First-principles data

CH3O* dissociation to CH3* + O* at the (111) surface of molybdenum was studied in rev-vdW-DF2 (remark: this method missed its lab check), where its activation barrier from the adsorbed reactant equals 1.23 eV.
the reaction BHOC(CF3)(CHC(CF3)(O))* → hfac* + BH* on Ru(0001) (hfac: hexafluoroacetylacetonate) was studied in RPBE//rev-vdW-DF2, where its activation barrier from the adsorbed reactant equals 1.21 eV.
Within RPBE//rev-vdW-DF2, the reaction Al(CH3)2F* → Al(CH3)2* + F* on Rh(111) is found to have an activation barrier from the adsorbed reactant of 1.32 eV and an energy of the transition state relative to the gas-phase reactant of 0.61 eV.